DFT results

| Compound | System | Theory | Remark | ¹⁷O NMR quadrupolar coupling parameter C_Q [MHz] |
|---|---|---|---|---|
| amorphous InGaZnO4 quenched at 270 K/ps | O atom (bonded to 2 Ga and 2 Zn at 1.84 to 2.33 Å), melt-quench model no. 6, without defects | HSE06 on r²SCAN geometries | such values missed their lab check; a learned potential made the glass | 3.09 |